Computed values

At the r2SCAN shifted to the HSE06 gap level, Cm4VO4Se4 [C2/m] shows a zero-frequency electronic refractive index of 2.65, a clamped-ion dielectric permittivity ε(∞) of 7.03, an optical constant n at 589 nm of 2.81, a birefringence Δn at long wavelengths of 0.187, a double refraction for 589 nm light of 0.620 and an E_onset (direct absorption, α = 1/μm) of 1.91 eV.

According to r2SCAN+rVV10 shifted to the HSE06 gap, LaGeTe3 [P2_1/c] has a zero-frequency electronic refractive index of 3.20, a clamped-ion dielectric permittivity ε(∞) of 10.2, an optical constant n at 589 nm of 4.18, a birefringence Δn at long wavelengths of 0.108, a double refraction for 589 nm light of 0.443 and an E_onset (direct absorption, α = 1/μm) of 1.74 eV.

At the r2SCAN+rVV10 shifted to the HSE06 gap level, ordered Mg0.5Zn0.5Se [Pmc2_1] shows a zero-frequency electronic refractive index of 2.26, a clamped-ion dielectric permittivity ε(∞) of 5.12, an optical constant n at 589 nm of 2.38, a birefringence Δn at long wavelengths of 0.017, a double refraction for 589 nm light of 0.019 and a constringence of 14.

According to r2SCAN shifted to the HSE06 gap, PuPtPbO6 [P-31c] has a zero-frequency electronic refractive index of 2.38, a clamped-ion dielectric permittivity ε(∞) of 5.68, an optical constant n at 589 nm of 2.50, a birefringence Δn at long wavelengths of 0.150, a double refraction for 589 nm light of 0.172 and a constringence of 15.

According to r2SCAN+rVV10 shifted to the HSE06 gap, LiCeTe2 [R-3m] has a zero-frequency electronic refractive index of 2.55, a clamped-ion dielectric permittivity ε(∞) of 6.51, an optical constant n at 589 nm of 2.78, a birefringence Δn at long wavelengths of 0.076, a double refraction for 589 nm light of 0.111 and an E_onset (direct absorption, α = 1/μm) of 2.23 eV.

At the r2SCAN shifted to the HSE06 gap level, NpCuLiS3 [Cmcm] shows a zero-frequency electronic refractive index of 2.65, a clamped-ion dielectric permittivity ε(∞) of 7.03, an optical constant n at 589 nm of 3.29, a birefringence Δn at long wavelengths of 0.376, a double refraction for 589 nm light of 0.970 and an E_onset (direct absorption, α = 1/μm) of 2.04 eV.

According to r2SCAN shifted to the HSE06 gap, BiPbO2At [I4mm] has a zero-frequency electronic refractive index of 2.65, a clamped-ion dielectric permittivity ε(∞) of 7.03, an optical constant n at 589 nm of 2.94, a birefringence Δn at long wavelengths of 0.151, a double refraction for 589 nm light of 0.292 and an E_onset (direct absorption, α = 1/μm) of 2.39 eV.

According to r2SCAN+U+rVV10 shifted to the HSE06 gap, VCs2Cl5F [I4mm] has a zero-frequency electronic refractive index of 1.78, a clamped-ion dielectric permittivity ε(∞) of 3.19, an optical constant n at 589 nm of 1.84, a birefringence Δn at long wavelengths of 0.005, a double refraction for 589 nm light of 0.002 and a constringence of 16.

According to r2SCAN+rVV10 shifted to the HSE06 gap, Cs2NaInI4 [P2/m] has a zero-frequency electronic refractive index of 1.93, a clamped-ion dielectric permittivity ε(∞) of 3.71, an optical constant n at 589 nm of 2.01, a birefringence Δn at long wavelengths of 0.028, a double refraction for 589 nm light of 0.032 and a constringence of 15.

At the r2SCAN shifted to the HSE06 gap level, GaSm2SbO7 [Imma] shows a zero-frequency electronic refractive index of 1.98, a clamped-ion dielectric permittivity ε(∞) of 3.90, an optical constant n at 589 nm of 2.01, a birefringence Δn at long wavelengths of 0.027, a double refraction for 589 nm light of 0.029 and a constringence of 40.

According to r2SCAN shifted to the HSE06 gap, Ag5LaBa2O6 [C2/m] has a zero-frequency electronic refractive index of 2.36, a clamped-ion dielectric permittivity ε(∞) of 5.55, an optical constant n at 589 nm of 2.59, a birefringence Δn at long wavelengths of 0.204, a double refraction for 589 nm light of 0.391 and an E_onset (direct absorption, α = 1/μm) of 2.46 eV.

According to r2SCAN+rVV10 shifted to the HSE06 gap, Sb3AsS6 [Pmc2_1] has a zero-frequency electronic refractive index of 3.41, a clamped-ion dielectric permittivity ε(∞) of 11.6, an optical constant n at 589 nm of 4.01, a birefringence Δn at long wavelengths of 0.666, a double refraction for 589 nm light of 1.237 and an E_onset (direct absorption, α = 1/μm) of 1.64 eV.